{"compound": "NiV₁₁O₁₈", "space_group": "P1", "method": "DFT-r2SCAN", "density ρ [g/cm³]": 5.06, "formation energy with respect to competing phases [meV/atom]": 24, "cohesion energy [eV per atom]": 6.13, "total DOS at the Fermi energy [per eV per atom]": 0.31}
{"compound": "Ba₂Sb(101) surface", "space_group": "I4/mmm", "method": "r2SCAN+rVV10", "surface energy σ [J/m²]": 0.52}
{"compound": "AuIn₃O₆", "space_group": "P-1", "method": "r2SCAN+rVV10", "formation energy per atom [eV per atom]": -1.47}
{"compound": "LiCu₈", "space_group": "P-1", "method": "r2SCAN, for the best-conducting or the mean polarisation", "E_pl of the lowest plasmon mode (best-conducting or average polarization) [eV]": 10.47}
{"compound": "Mg₂AsN₃", "space_group": "Cmc2₁", "system": "temperature: 300, mass of: As, mass: 31.0", "method": "Boltzmann equation in r2SCAN, with As's mass set to 31", "off-diagonal share of the phonon thermal conductivity at 300 K from r2SCAN Boltzmann transport with one atomic species assigned a different mass [%]": 0.68, "four-phonon contribution to the total scattering rate of heat-carrying phonons at 300 K with one element's mass modified (BTE, r2SCAN) [%]": 2.9, "Λ_50 at 300 K (phonon BTE, r2SCAN, mass of one element changed) [nm]": 123.3, "BTE-calculated LTC along the a axis at 300 K using r2SCAN with one element assigned a different mass [W m⁻¹ K⁻¹]": 41.22, "r2SCAN lattice thermal conductivity κ_lat in the b direction at 300 K from the Boltzmann transport equation with one element's mass altered [W m⁻¹ K⁻¹]": 47.62, "κ_L along c at 300 K (r2SCAN BTE, mass of one atomic species changed) [W m⁻¹ K⁻¹]": 53.92}
{"compound": "Mn₃Pd₅", "space_group": "Cmmm", "method": "DFT-r2SCAN", "formation energy per atom [eV per atom]": -0.48}
{"compound": "PbBi₂Nb₂O₉ (lead bismuth niobate)", "space_group": "I4/mmm", "method": "Meep, on r2SCAN with the gap of HSE06", "zone efficiency of a planar lens at 532 nm [%]": 62.6}
{"compound": "Lu₅Ni₂Sn", "space_group": "I4/mcm", "system": "non-spin-polarized", "method": "DFT-r2SCAN", "G-modulus [GPa]": 23.6, "E [GPa]": 63.8}